Relaxed structures from a DFT study of the aqueous equilibrium [TiO(OH)4]²⁻ + C2H6O2 ⇌ [TiO(C2H4O2)(OH)2]²⁻ + 2 H2O; ligand, in any protonation state: ethylene glycol

They can include metastable forms and fragments. Learned potentials proposed many of the starting structures.

A dissolved species (2 C, 8 H, 6 O and 1 Ti atoms, charge -2, singlet), relaxed in B3LYP-D4 in a continuum of water:
17
pbc="F F F"
Ti 0.455 -1.385 -0.017
O 0.441 2.15 -0.988
C -0.648 2.27 -0.08
C -0.585 1.278 1.077
O -0.774 -0.052 0.675
H -0.628 3.295 0.327
H -1.611 2.141 -0.612
H 0.39 1.403 1.594
H -1.373 1.57 1.802
O -0.458 -2.752 1.095
O 0.351 -0.369 -1.753
O 1.927 -0.994 0.726
O 0.849 -2.924 -1.241
H -0.757 -2.39 1.941
H 0.445 1.215 -1.347
H 1.044 -3.738 -0.754
H 0.932 -0.718 -2.444

A dissolved species (2 C, 6 H, 5 O and 1 Ti atoms, charge -2, singlet), relaxed in B3LYP-D4 in a continuum of water:
14
pbc="F F F"
Ti -0.48 0.931 0.759
O 1.113 0.462 -0.38
C 1.39 -0.917 -0.447
C 0.043 -1.636 -0.544
O -0.842 -0.982 0.338
H 2.039 -1.163 -1.312
H 1.922 -1.259 0.469
H -0.333 -1.577 -1.588
H 0.144 -2.712 -0.295
O -2.402 1.225 0.998
O 0.11 1.005 2.356
O -0.298 2.713 -0.07
H -2.962 1.064 0.225
H 0.554 2.847 -0.509

A dissolved species (2 C, 10 H, 7 O and 1 Ti atoms, charge -2, singlet), relaxed in B3LYP-D4 in a continuum of water:
20
pbc="F F F"
Ti 0.147 -0.004 1.178
O -1.296 -0.513 -2.225
C -0.212 0.313 -2.631
C 1.044 0.119 -1.787
O 0.891 0.572 -0.473
H -0.505 1.381 -2.6
H 0.022 0.062 -3.679
H 1.322 -0.954 -1.803
H 1.866 0.676 -2.28
O -0.091 1.869 1.853
O -1.656 0.118 0.307
O 0.668 -1.821 0.609
O -0.936 -0.862 2.625
O 1.73 0.061 2.336
H -1.506 -0.304 -1.269
H -0.893 2.262 1.482
H -2.363 -0.245 0.859
H 0.387 -2.484 1.254
H -0.37 -1.11 3.369
H 1.751 0.863 2.877

A dissolved species (2 C, 6 H, 5 O and 1 Ti atoms, charge -2, singlet), relaxed in B3LYP-D4 in a continuum of water:
14
pbc="F F F"
Ti 0.832 -0.576 -1.477
O -0.546 -0.977 -0.221
C -0.937 -0.443 1.02
C -1.107 1.074 1.012
O 0.117 1.786 0.871
H -0.203 -0.71 1.808
H -1.908 -0.883 1.323
H -1.812 1.354 0.205
H -1.561 1.381 1.97
O 0.417 -1.27 -3.013
O 2.489 -1.311 -0.807
O 1.011 1.174 -1.551
H 0.483 1.608 -0.049
H 2.725 -2.207 -1.09

A dissolved species (2 C, 8 H, 6 O and 1 Ti atoms, charge -2, singlet), relaxed in B3LYP-D4 in a continuum of water:
17
pbc="F F F"
Ti 0.702 1.051 -0.639
O 0.824 -0.476 0.569
C -0.016 -1.572 0.801
C -1.359 -1.194 1.419
O -2.224 -0.495 0.528
H -0.208 -2.134 -0.138
H 0.476 -2.281 1.498
H -1.178 -0.593 2.332
H -1.885 -2.114 1.726
O 2.065 1.909 0.507
O -0.863 1.667 -0.304
O 1.445 2.303 -2.003
O 0.5 -0.287 -2.081
H -1.763 0.336 0.228
H 2.071 1.533 1.399
H 1.024 2.268 -2.873
H 0.388 0.079 -2.969

A dissolved species (2 C, 6 H, 5 O and 1 Ti atoms, charge -2, singlet), relaxed in B3LYP-D4 in a continuum of water:
14
pbc="F F F"
Ti -0.768 -0.673 -0.474
O 0.389 -0.533 1.152
C 0.736 0.772 1.552
C 0.899 1.599 0.276
O -0.141 1.217 -0.594
H -0.067 1.218 2.18
H 1.665 0.78 2.157
H 1.891 1.384 -0.178
H 0.871 2.686 0.494
O -0.303 -2.588 -0.386
O -0.704 -0.671 -2.451
O -2.409 -0.581 -0.03
H -0.931 -3.175 -0.831
H -1.128 -1.436 -2.867

A dissolved species (2 C, 8 H, 6 O and 1 Ti atoms, charge -2, singlet), relaxed in B3LYP-D4 in a continuum of water:
17
pbc="F F F"
Ti -0.593 -0.401 0.427
O 0.673 1.091 0.625
C 1.687 1.191 -0.345
C 1.09 0.674 -1.654
O 0.303 -0.444 -1.323
H 2.05 2.232 -0.448
H 2.56 0.565 -0.061
H 0.464 1.467 -2.118
H 1.881 0.413 -2.385
O -1.489 0.157 2.106
O -1.459 -2.136 0.012
O -2.112 0.545 -0.41
O 0.634 -1.541 1.473
H -0.985 -0.145 2.875
H -2.219 -2.007 -0.572
H -2.797 0.787 0.228
H 0.313 -2.448 1.569

A dissolved species (2 C, 6 H, 5 O and 1 Ti atoms, charge -2, singlet), relaxed in B3LYP-D4 in a continuum of water:
14
pbc="F F F"
Ti 0.359 -1.332 1.221
O 1.147 -0.568 -0.338
C 0.781 0.422 -1.266
C -0.568 1.078 -0.985
O -1.67 0.189 -1.127
H 0.755 -0.012 -2.287
H 1.544 1.228 -1.28
H -0.554 1.51 0.035
H -0.711 1.909 -1.696
O -1.374 -1.437 0.94
O 1.082 -2.884 1.521
O 0.721 -0.194 2.743
H 0.119 0.551 2.879
H -1.631 -0.46 -0.359

A dissolved species with 12 outer waters (2 C, 30 H, 17 O and 1 Ti atoms, charge -2, singlet), relaxed in B3LYP-D4 in a continuum of water:
50
pbc="F F F"
Ti -0.053 0.397 -0.028
O 1.582 -0.021 -1.178
C 1.763 -1.409 -1.415
C 0.393 -1.966 -1.773
O -0.541 -1.366 -0.888
H 2.495 -1.578 -2.225
H 2.145 -1.903 -0.501
H 0.138 -1.705 -2.818
H 0.368 -3.067 -1.683
O -1.931 0.718 0.239
O 0.519 0.064 1.561
O 0.269 2.245 -0.435
H -2.448 0.94 -0.561
H 1.167 2.616 -0.556
O -3.203 1.184 -2.356
H -2.338 1.553 -2.654
H -3.103 0.205 -2.385
O -0.009 -2.093 3.124
H -0.798 -1.753 3.598
H 0.247 -1.327 2.547
O 2.949 0.571 2.537
H 3.273 -0.257 2.921
H 2.033 0.358 2.2
O 3.803 0.96 -0.104
H 2.983 0.571 -0.527
H 3.638 0.84 0.858
O 2.855 3.422 -0.722
H 3.31 2.567 -0.5
H 3.068 3.585 -1.653
O -0.695 1.457 3.539
H -0.216 0.985 2.806
H -0.025 1.6 4.223
O -0.797 2.443 -2.926
H -0.063 1.962 -3.368
H -0.472 2.473 -1.987
O -1.398 -3.162 0.928
H -1.062 -2.52 0.245
H -0.88 -2.929 1.731
O -3.325 -1.196 1.532
H -2.847 -0.464 1.054
H -2.772 -1.984 1.333
O -2.335 -0.749 4.093
H -2.76 -0.89 3.212
H -1.819 0.082 3.98
O -2.899 -1.581 -2.077
H -3.546 -1.785 -1.384
H -2.027 -1.503 -1.588
O 1.533 1.044 -3.618
H 1.57 0.686 -2.681
H 2.26 1.68 -3.674

A dissolved species with 12 outer waters (2 C, 30 H, 17 O and 1 Ti atoms, charge -2, singlet), relaxed in B3LYP-D4 in a continuum of water:
50
pbc="F F F"
Ti -0.487 0.038 -0.843
O 1.077 0.098 -2.07
C 1.875 -1.072 -2.139
C 0.926 -2.254 -1.938
O 0.017 -1.857 -0.928
H 2.404 -1.134 -3.108
H 2.639 -1.063 -1.336
H 0.382 -2.47 -2.878
H 1.471 -3.17 -1.642
O -2.382 -0.413 -0.937
O -0.062 0.444 0.781
O -0.912 1.803 -1.634
H -2.951 0.234 -1.397
H -0.214 2.246 -2.136
O -3.431 1.806 -2.515
H -3.906 2.434 -1.951
H -2.472 1.921 -2.267
O 2.557 2.237 -1.482
H 1.996 1.45 -1.741
H 2.25 2.446 -0.572
O 3.487 0.929 2.538
H 3.734 1.353 3.373
H 2.877 1.57 2.098
O 0.375 -3.076 1.407
H 0.822 -2.383 1.943
H 0.243 -2.636 0.519
O -2.075 1.279 2.375
H -1.282 0.984 1.855
H -2.724 0.567 2.175
O 1.64 2.438 1.155
H 1.178 3.202 1.53
H 0.943 1.727 1.031
O 1.239 -0.805 2.768
H 2.102 -0.34 2.779
H 0.734 -0.332 2.053
O -3.568 -0.919 1.463
H -3.071 -1.687 1.827
H -3.157 -0.76 0.574
O -2.896 -2.832 -2.045
H -2.025 -3.249 -2.119
H -2.701 -1.944 -1.644
O -2.134 -3.102 2.467
H -2.013 -3.017 3.424
H -1.212 -3.1 2.093
O -2.055 3.331 0.387
H -2.163 2.671 1.104
H -1.616 2.824 -0.337
O 5.005 1.102 -0.998
H 5.411 0.961 -1.866
H 4.126 1.515 -1.198

A dissolved species with 12 outer waters (2 C, 32 H, 18 O and 1 Ti atoms, charge -2, singlet), relaxed in B3LYP-D4 in a continuum of water:
53
pbc="F F F"
Ti -0.916 -0.322 -0.12
O 0.323 1.217 0.146
C 1.173 1.57 -0.932
C 0.446 1.157 -2.204
O -0.124 -0.11 -1.934
H 1.392 2.652 -0.92
H 2.133 1.027 -0.848
H -0.351 1.886 -2.443
H 1.131 1.105 -3.069
O -1.673 0.02 1.648
O -1.741 -2.021 -0.707
O -2.486 0.645 -0.759
O 0.4 -1.534 0.715
H -1.074 -0.232 2.372
H -2.553 -1.892 -1.223
H -3.132 0.903 -0.087
H 0.09 -2.448 0.831
O -0.931 3.484 0.972
H -0.508 2.649 0.64
H -1.716 3.156 1.468
O -1.248 -1.354 -4.027
H -1.035 -2.271 -3.766
H -0.829 -0.831 -3.29
O -0.282 -3.624 -2.409
H -0.808 -3.083 -1.768
H 0.588 -3.169 -2.417
O 3.026 -1.696 0.176
H 3.444 -0.88 0.53
H 2.066 -1.618 0.427
O 4.126 0.651 1.3
H 3.324 1.044 1.73
H 4.713 0.415 2.034
O 0.732 -0.823 3.325
H 1.124 0.068 3.199
H 0.68 -1.16 2.394
O 1.785 1.569 2.343
H 1.204 1.424 1.542
H 1.609 2.501 2.604
O -1.292 -4.036 0.978
H -0.948 -4.762 0.437
H -1.585 -3.349 0.32
O 0.924 4.182 2.828
H 1.487 4.872 2.446
H 0.222 4.012 2.143
O -3.708 -0.757 -2.742
H -2.932 -1.004 -3.29
H -3.318 -0.171 -2.042
O 1.935 -1.852 -2.407
H 1.194 -1.218 -2.236
H 2.455 -1.818 -1.574
O -3.014 2.198 2.298
H -2.525 1.34 2.108
H -3.003 2.291 3.262

A dissolved species with 12 outer waters (2 C, 32 H, 18 O and 1 Ti atoms, charge -2, singlet), relaxed in B3LYP-D4 in a continuum of water:
53
pbc="F F F"
Ti -0.079 0.06 0.13
O 1.068 1.546 0.615
C 2.129 1.871 -0.258
C 1.622 1.588 -1.67
O 0.841 0.408 -1.59
H 2.43 2.927 -0.139
H 3.01 1.239 -0.033
H 0.998 2.427 -2.028
H 2.457 1.458 -2.383
O -0.964 0.18 1.881
O -0.876 -1.58 -0.647
O -1.672 1.078 -0.499
O 1.24 -1.198 0.887
H -0.39 0.148 2.671
H -1.727 -1.436 -1.092
H -2.209 1.466 0.208
H 0.87 -2.069 1.115
O 3.538 -1.806 -0.487
H 2.731 -1.575 0.036
H 3.208 -1.766 -1.411
O -3.233 -1.257 2.14
H -3.889 -0.609 2.432
H -2.391 -0.736 2.049
O -0.794 0.256 -3.8
H -0.193 0.275 -3.014
H -1.649 -0.037 -3.425
O -0.629 -3.528 1.189
H -0.837 -2.865 0.478
H -0.314 -4.309 0.711
O 2.86 -0.403 2.832
H 3.253 -1.2 3.216
H 2.27 -0.731 2.091
O 0.726 0.712 4.192
H 1.537 0.313 3.8
H 0.68 1.607 3.788
O 0.486 3.118 2.702
H -0.492 3.105 2.664
H 0.746 2.576 1.907
O 2.17 -1.54 -2.939
H 1.56 -2.303 -2.824
H 1.682 -0.811 -2.476
O -2.275 2.453 2.26
H -2.929 2.347 2.967
H -1.827 1.561 2.18
O -1.671 2.814 -2.612
H -1.363 2.173 -3.279
H -1.669 2.261 -1.79
O 0.259 -3.435 -2.232
H -0.171 -2.75 -1.645
H -0.397 -3.62 -2.92
O -3.059 -0.413 -2.192
H -4.007 -0.222 -2.22
H -2.664 0.231 -1.536
